copper carbide (Cu3C) (R-3c), constrained to the Ni3C lattice / DFT (PBEsol) / density of states within about 0.4 eV of the Fermi energy: 0.497 states/eV per atom
Ti3Ta2NbMn3Ru3 (Cmm2) / DFT (PBEsol) / density of states within about 0.4 eV of the Fermi energy: 0.349 states/eV per atom / GH: 107.0 GPa / isotropic Young's modulus in the Voigt–Reuss–Hill (VRH) scheme: 279.4 GPa / maximum phonon frequency at Γ (simulation cell): 337.9 1/cm / mixing energy relative to TiNbMnRu and TiTaMnRu in the P4mm structure: 0.217 meV/atom / Hill-averaged Poisson ratio: 0.305
La6Sc2SO (Fm-3m) / HSE06 hybrid DFT / density of states within about 0.4 eV of the Fermi energy: 0.934 states/eV per atom / GH: 27.48 GPa / isotropic Young's modulus in the Voigt–Reuss–Hill (VRH) scheme: 69.99 GPa / maximum phonon frequency at Γ (simulation cell): 322.9 1/cm / Hill-averaged Poisson ratio: 0.274 / speed of sound (longitudinal, polycrystalline): 4.092 km s⁻¹
Zr4AgIn (P2/m) / LAK / density of states within about 0.4 eV of the Fermi energy: 0.799 states/eV per atom
LaZrPb (P4/nmm) / DFT (PBEsol) / density of states within about 0.4 eV of the Fermi energy: 1.252 states/eV per atom / maximum phonon frequency at Γ (simulation cell): 180.3 1/cm
W3Mo3Al2C4 (P-3m1) / DFT (PBEsol) / density of states within about 0.4 eV of the Fermi energy: 0.666 states/eV per atom / GH: 111.3 GPa / isotropic Young's modulus in the Voigt–Reuss–Hill (VRH) scheme: 289.6 GPa / C11: 387.5 GPa / C12: 167.5 GPa / C13: 170.9 GPa
La3Te2O (C2/m) / DFT (PBEsol) / density of states within about 0.4 eV of the Fermi energy: 0.495 states/eV per atom / maximum phonon frequency at Γ (simulation cell): 231.7 1/cm
V2FeW (P4/mmm) / HISS / density of states within about 0.4 eV of the Fermi energy: 0.245 states/eV per atom / maximum phonon frequency at Γ (simulation cell): 334.8 1/cm